Computed values

An O atom (neighbours Ga at 1.88 Å (which has 5 O), Zn at 1.95 Å (4 O), Zn at 2.00 Å (4 O), In at 2.42 Å (6 O)) in amorphous phase of In-Ga-Zn-O with 1:4:1 cation stoichiometry (defect-free, quenched sample 3) was studied in r²SCAN (remark: not checked against measurements; a learned potential made the glass), where its initial-state O 1s binding-energy shift (relative to its element's mean in the defect-free film) equals -0.37 eV. Within r²SCAN, an O atom (bonded to 4 Zn; 2.80 Å from the defect) at an O vacancy (charge 0; the missing O was bonded to 1 In and 2 Zn; nearest metals Zn at 1.2 Å, In at 1.8 Å, Zn at 2.5 Å, Zn at 3.3 Å and Zn at 3.3 Å) in amorphous In-Ga-Zn oxide (In:Ga:Zn = 2:1:3) (remark: not checked against measurements; a learned potential made the glass; with the core hole its sign may differ) is found to have an initial-state O 1s binding-energy shift (relative to its element's mean in the defect-free film) of 0.33 eV and an initial-state O 1s binding-energy shift (relative to the same atom without the defect) of 0.38 eV. An O atom (bonded to 3 Ga; 2.39 Å from the defect) at interstitial H (charge -1; as H on metal; nearest metals Ga at 1.7 Å, Ga at 1.9 Å, Ga at 2.8 Å, Ga at 3.2 Å and Ga at 3.3 Å) in amorphous Ga₂O₃ was studied in r²SCAN (remark: not checked against measurements; a learned potential made the glass; usually not the lowest form at this charge; without the cell's charged background, about 0.2 eV higher per unit of positive charge; with the core hole its sign may differ), where its initial-state O 1s binding-energy shift (relative to its element's mean in the defect-free film) equals -0.38 eV and its initial-state O 1s binding-energy shift (relative to the same atom without the defect) equals -0.75 eV. Within r²SCAN, an O atom (bonded to 1 Ga and 2 Zn; 2.94 Å from the defect) at interstitial H (charge -1; as H on metal; nearest metals Zn at 1.7 Å, Ga at 1.7 Å, Ga at 2.7 Å, Zn at 2.8 Å and Zn at 3.1 Å) in amorphous GaZnO_x (Ga/Zn = 1/2) (remark: not checked against measurements; a learned potential made the glass; usually not the lowest form at this charge; without the cell's charged background, about 0.2 eV higher per unit of positive charge; with the core hole its sign may differ) is found to have an initial-state O 1s binding-energy shift (relative to its element's mean in the defect-free film) of -0.02 eV and an initial-state O 1s binding-energy shift (relative to the same atom without the defect) of 0.05 eV. Within r²SCAN, an O atom (bonded to 2 In and 2 Zn; 2.44 Å from the defect) at an O vacancy holding one H (charge +1; as H on metal; the missing O was bonded to 2 In and 2 Zn; nearest metals Zn at 1.9 Å, In at 2.0 Å, Zn at 2.3 Å, In at 2.4 Å and Zn at 3.3 Å) in amorphous In-Zn oxide (In:Zn = 1:2) (remark: not checked against measurements; a learned potential made the glass; without the cell's charged background, about 0.2 eV higher per unit of positive charge; with the core hole its sign may differ) is found to have an initial-state O 1s binding-energy shift (relative to its element's mean in the defect-free film) of 0.06 eV and an initial-state O 1s binding-energy shift (relative to the same atom without the defect) of 0.17 eV. An O atom (bonded to 2 In and 1 Ga; 3.79 Å from the defect) at an O vacancy holding one H (charge -1; as H on metal; the missing O was bonded to 2 In, 1 Ga and 1 Zn; nearest metals Ga at 1.9 Å, Zn at 2.1 Å, In at 2.2 Å, In at 2.4 Å and In at 3.6 Å) in amorphous phase of In-Ga-Zn-O with 3:2:1 cation stoichiometry was studied in r²SCAN (remark: not checked against measurements; a learned potential made the glass; it may ionize in a larger cell; metals trap two of the electrons, and in HSE06 such forms are almost never as stable as charge +1; without the cell's charged background, about 0.2 eV higher per unit of positive charge; with the core hole its sign may differ), where its initial-state O 1s binding-energy shift (relative to its element's mean in the defect-free film) equals -0.08 eV and its initial-state O 1s binding-energy shift (relative to the same atom without the defect) equals -0.04 eV. An O atom (bonded to 3 In and 1 Ga; 2.51 Å from the defect) at interstitial H (charge -1; as H on metal; nearest metals In at 1.7 Å, In at 2.0 Å, In at 3.1 Å, In at 3.5 Å and Ga at 3.7 Å) in amorphous phase of In-Ga-Zn-O with 10:1:1 cation stoichiometry was studied in r²SCAN (remark: not checked against measurements; a learned potential made the glass; usually not the lowest form at this charge; without the cell's charged background, about 0.2 eV higher per unit of positive charge; with the core hole its sign may differ), where its initial-state O 1s binding-energy shift (relative to its element's mean in the defect-free film) equals -0.14 eV and its initial-state O 1s binding-energy shift (relative to the same atom without the defect) equals -0.09 eV. Within r²SCAN, an O atom (bonded to 2 Ga and 1 Zn; 2.38 Å from the defect) at an O vacancy holding two H (charge +2; as one H on metal and a hydroxyl; the missing O was bonded to 3 Ga; nearest metals Ga at 1.8 Å, Ga at 2.0 Å, Ga at 2.2 Å, Ga at 3.1 Å and Zn at 3.6 Å) in amorphous GaZnO_x (Ga/Zn = 5/1) (remark: not checked against measurements; a learned potential made the glass; without the cell's charged background, about 0.2 eV higher per unit of positive charge; with the core hole its sign may differ) is found to have an initial-state O 1s binding-energy shift (relative to its element's mean in the defect-free film) of -0.15 eV and an initial-state O 1s binding-energy shift (relative to the same atom without the defect) of 0.22 eV. Within r²SCAN, an O atom (bonded to 2 In and 1 Ga; 3.82 Å from the defect) at an O vacancy holding two H (charge 0; as two H on metals; the missing O was bonded to 2 Ga; nearest metals Ga at 1.7 Å, Ga at 1.9 Å, Ga at 2.6 Å, In at 3.4 Å and In at 3.5 Å) in amorphous InGaO_x (In/Ga = 1/2) (remark: not checked against measurements; a learned potential made the glass; includes a lasting rearrangement of the glass; with the core hole its sign may differ) is found to have an initial-state O 1s binding-energy shift (relative to its element's mean in the defect-free film) of -0.25 eV and an initial-state O 1s binding-energy shift (relative to the same atom without the defect) of -0.08 eV. Within r²SCAN, an O atom (bonded to 2 Ga and 2 Zn; 3.47 Å from the defect) at an O vacancy holding two H (charge 0; as two H on metals; the missing O was bonded to 2 Ga and 1 Zn; nearest metals Ga at 1.8 Å, Ga at 1.9 Å, Zn at 2.4 Å, Zn at 2.6 Å and Ga at 3.4 Å) in amorphous GaZnO_x (Ga/Zn = 1/1) (remark: not checked against measurements; a learned potential made the glass; includes a lasting rearrangement of the glass; with the core hole its sign may differ) is found to have an initial-state O 1s binding-energy shift (relative to its element's mean in the defect-free film) of 0.84 eV and an initial-state O 1s binding-energy shift (relative to the same atom without the defect) of 0.06 eV. An O atom (bonded to 4 Zn; 3.88 Å from the defect) at interstitial H (charge +1; as a hydroxyl; nearest metals Zn at 2.5 Å, Ga at 2.5 Å, Zn at 2.5 Å, Zn at 2.6 Å and Zn at 2.7 Å) in amorphous GaZnO_x (Ga/Zn = 1/5) was studied in r²SCAN (remark: not checked against measurements; a learned potential made the glass; without the cell's charged background, about 0.2 eV higher per unit of positive charge; with the core hole its sign may differ), where its initial-state O 1s binding-energy shift (relative to its element's mean in the defect-free film) equals 0.00 eV and its initial-state O 1s binding-energy shift (relative to the same atom without the defect) equals 0.11 eV. Within r²SCAN, an O atom (bonded to 2 Ga and 1 Zn; 3.56 Å from the defect) at an O vacancy holding one H (charge +1; as H on metal; the missing O was bonded to 3 Ga; nearest metals Ga at 1.8 Å, Ga at 1.8 Å, Ga at 3.3 Å, Ga at 3.4 Å and Ga at 3.4 Å) in amorphous In-Ga-Zn oxide (In:Ga:Zn = 1:3:2) (remark: not checked against measurements; a learned potential made the glass; without the cell's charged background, about 0.2 eV higher per unit of positive charge; with the core hole its sign may differ) is found to have an initial-state O 1s binding-energy shift (relative to its element's mean in the defect-free film) of 0.08 eV and an initial-state O 1s binding-energy shift (relative to the same atom without the defect) of -0.06 eV. An O atom (bonded to 3 In and 1 Zn; 3.61 Å from the defect) at an O vacancy (charge +2; the missing O was bonded to 2 In and 2 Zn; nearest metals In at 2.3 Å, In at 2.5 Å, Zn at 2.5 Å, Zn at 2.7 Å and Zn at 2.8 Å) in amorphous In-Ga-Zn oxide (In:Ga:Zn = 5:1:3) was studied in r²SCAN (remark: not checked against measurements; a learned potential made the glass; includes a lasting rearrangement of the glass; without the cell's charged background, about 0.2 eV higher per unit of positive charge; with the core hole its sign may differ), where its initial-state O 1s binding-energy shift (relative to its element's mean in the defect-free film) equals 0.27 eV and its initial-state O 1s binding-energy shift (relative to the same atom without the defect) equals 0.20 eV. An O atom (bonded to 2 In and 1 Ga; 2.88 Å from the defect) at an O vacancy holding two H (charge 0; as two H on metals; the missing O was bonded to 2 In and 2 Ga; nearest metals Ga at 2.2 Å, Ga at 2.2 Å, In at 2.3 Å, In at 2.8 Å and In at 3.4 Å) in amorphous InGaO_x (In/Ga = 1/1) was studied in r²SCAN (remark: not checked against measurements; a learned potential made the glass; with the core hole its sign may differ), where its initial-state O 1s binding-energy shift (relative to its element's mean in the defect-free film) equals -0.11 eV and its initial-state O 1s binding-energy shift (relative to the same atom without the defect) equals -0.04 eV. An O atom (neighbours Zn at 1.95 Å (which has 4 O), In at 2.09 Å (5 O), In at 2.16 Å (6 O), In at 2.23 Å (5 O); 2.56 Å from the defect) at an O vacancy holding one H (charge +1; as H on metal; the missing O was bonded to 3 In and 1 Zn; nearest metals Zn at 1.8 Å, In at 2.2 Å, In at 2.3 Å, In at 2.8 Å and In at 2.9 Å) in amorphous In-Zn oxide (In:Zn = 1:1) was studied in r²SCAN (remark: not checked against measurements; a learned potential made the glass; without the cell's charged background, about 0.2 eV higher per unit of positive charge; with the core hole its sign may differ), where its initial-state O 1s binding-energy shift (relative to its element's mean in the defect-free film) equals 0.10 eV and its initial-state O 1s binding-energy shift (relative to the same atom without the defect) equals 0.31 eV. An O atom (bonded to 3 In; 2.98 Å from the defect) at an O vacancy with one H 2.0 Å away (charge -1; as H on metal; the missing O was bonded to 1 In, 1 Ga and 1 Zn; the metals nearest to the vacant site are Zn at 1.6 Å, Ga at 1.7 Å, In at 2.3 Å, Zn at 3.4 Å and In at 3.4 Å) in amorphous phase of In-Ga-Zn-O with 5:1:6 cation stoichiometry was studied in r²SCAN (remark: not checked against measurements; a learned potential made the glass; it may ionize in a larger cell; metals trap two of the electrons, and in HSE06 such forms are almost never as stable as charge +1; without the cell's charged background, about 0.2 eV higher per unit of positive charge; with the core hole its sign may differ), where its initial-state O 1s binding-energy shift (relative to its element's mean in the defect-free film) equals -0.48 eV and its initial-state O 1s binding-energy shift (relative to the same atom without the defect) equals -0.21 eV. An O atom (bonded to 1 In and 2 Ga; 4.00 Å from the defect) at interstitial H (charge -1; as H on metal; nearest metals Zn at 1.6 Å, Ga at 2.9 Å, In at 3.0 Å, Zn at 3.0 Å and In at 3.5 Å) in amorphous phase of In-Ga-Zn-O with 2:1:2 cation stoichiometry was studied in r²SCAN (remark: not checked against measurements; a learned potential made the glass; usually not the lowest form at this charge; without the cell's charged background, about 0.2 eV higher per unit of positive charge; with the core hole its sign may differ), where its initial-state O 1s binding-energy shift (relative to its element's mean in the defect-free film) equals 0.15 eV and its initial-state O 1s binding-energy shift (relative to the same atom without the defect) equals -0.26 eV. An O atom (bonded to 1 Ga and 2 Zn; 3.31 Å from the defect) at an O vacancy (charge +2; the missing O was bonded to 2 Ga and 1 Zn; nearest metals Zn at 2.6 Å, Ga at 2.9 Å, Ga at 3.0 Å, Zn at 3.1 Å and Zn at 3.2 Å) in amorphous phase of In-Ga-Zn-O with 1:1:2 cation stoichiometry was studied in r²SCAN (remark: not checked against measurements; a learned potential made the glass; includes a lasting rearrangement of the glass; without the cell's charged background, about 0.2 eV higher per unit of positive charge; with the core hole its sign may differ), where its initial-state O 1s binding-energy shift (relative to its element's mean in the defect-free film) equals -0.02 eV and its initial-state O 1s binding-energy shift (relative to the same atom without the defect) equals 0.26 eV. Within r²SCAN, an O atom (bonded to 2 In and 2 Zn; 2.97 Å from the defect) at interstitial H (charge -1; as a hydroxyl; nearest metals In at 2.5 Å, In at 2.6 Å, Zn at 2.6 Å, Zn at 2.7 Å and Zn at 2.7 Å) in amorphous phase of In-Ga-Zn-O with 3:1:2 cation stoichiometry (remark: not checked against measurements; a learned potential made the glass; metals trap two of the electrons, and in HSE06 such forms are almost never as stable as charge +1; includes a lasting rearrangement of the glass; without the cell's charged background, about 0.2 eV higher per unit of positive charge; with the core hole its sign may differ) is found to have an initial-state O 1s binding-energy shift (relative to its element's mean in the defect-free film) of -0.29 eV and an initial-state O 1s binding-energy shift (relative to the same atom without the defect) of -0.20 eV. Within r²SCAN, an O atom (bonded to 1 In, 1 Ga and 2 Zn; 3.51 Å from the defect) at an O vacancy (charge 0; the missing O was bonded to 1 Ga and 3 Zn; nearest metals Ga at 1.4 Å, Zn at 1.7 Å, Zn at 1.8 Å, Zn at 2.5 Å and Zn at 3.5 Å) in amorphous phase of In-Ga-Zn-O with 1:3:6 cation stoichiometry (remark: not checked against measurements; a learned potential made the glass; with the core hole its sign may differ) is found to have an initial-state O 1s binding-energy shift (relative to its element's mean in the defect-free film) of -0.12 eV and an initial-state O 1s binding-energy shift (relative to the same atom without the defect) of -0.10 eV. An O atom (bonded to 1 In, 1 Ga and 2 Zn; 3.63 Å from the defect) at interstitial H (charge -1; as a hydroxyl; nearest metals Ga at 2.4 Å, Ga at 2.6 Å, Ga at 2.6 Å, Zn at 2.7 Å and Zn at 2.8 Å) in amorphous phase of In-Ga-Zn-O with 1:1:4 cation stoichiometry was studied in r²SCAN (remark: not checked against measurements; a learned potential made the glass; it may ionize in a larger cell; metals trap two of the electrons, and in HSE06 such forms are almost never as stable as charge +1; includes a lasting rearrangement of the glass; without the cell's charged background, about 0.2 eV higher per unit of positive charge; with the core hole its sign may differ), where its initial-state O 1s binding-energy shift (relative to its element's mean in the defect-free film) equals 0.46 eV and its initial-state O 1s binding-energy shift (relative to the same atom without the defect) equals -0.04 eV. An O atom (bonded to 3 In and 1 Zn; 3.28 Å from the defect) at interstitial H (charge -1; as H on metal; nearest metals Zn at 1.6 Å, In at 1.9 Å, In at 2.3 Å, Zn at 3.0 Å and Zn at 3.5 Å) in amorphous phase of In-Ga-Zn-O with 3:1:1 cation stoichiometry was studied in r²SCAN (remark: not checked against measurements; a learned potential made the glass; usually not the lowest form at this charge; without the cell's charged background, about 0.2 eV higher per unit of positive charge; with the core hole its sign may differ), where its initial-state O 1s binding-energy shift (relative to its element's mean in the defect-free film) equals -0.27 eV and its initial-state O 1s binding-energy shift (relative to the same atom without the defect) equals -0.05 eV. An O atom (bonded to 4 In; 3.34 Å from the defect) at interstitial H (charge -1; as H on metal; nearest metals Zn at 1.7 Å, In at 1.8 Å, Ga at 2.8 Å, In at 3.3 Å and In at 3.4 Å) in amorphous phase of In-Ga-Zn-O with 4:1:1 cation stoichiometry was studied in r²SCAN (remark: not checked against measurements; a learned potential made the glass; usually not the lowest form at this charge; without the cell's charged background, about 0.2 eV higher per unit of positive charge; with the core hole its sign may differ), where its initial-state O 1s binding-energy shift (relative to its element's mean in the defect-free film) equals 0.24 eV and its initial-state O 1s binding-energy shift (relative to the same atom without the defect) equals -0.07 eV. An O atom (bonded to 1 In, 1 Ga and 1 Zn; 3.27 Å from the defect) at an O vacancy (charge +2; the missing O was bonded to 2 Ga and 2 Zn; nearest metals Ga at 2.1 Å, Zn at 2.2 Å, Zn at 2.5 Å, Ga at 2.6 Å and Ga at 3.4 Å) in amorphous phase of In-Ga-Zn-O with 1:2:1 cation stoichiometry was studied in r²SCAN (remark: not checked against measurements; a learned potential made the glass; without the cell's charged background, about 0.2 eV higher per unit of positive charge; with the core hole its sign may differ), where its initial-state O 1s binding-energy shift (relative to its element's mean in the defect-free film) equals 0.04 eV and its initial-state O 1s binding-energy shift (relative to the same atom without the defect) equals 0.31 eV.